Simulation summary

At the r2SCAN+rVV10 level, the point defect Mn_Bi in alpha-Bi2Se3 shows a Bader charge of the Mn atom (defect charge +1) of 1.19 e, a Bader charge of the Mn atom (defect charge 0) of 1.20 e and a Bader charge of the Mn atom (defect charge -1) of 1.16 e.
According to r²SCAN, the point defect Mn_i in corundum-type Ga2O3 (remark: this charge state isn't settled) has a Bader charge of the Mn atom (defect charge +3) of 1.61 e.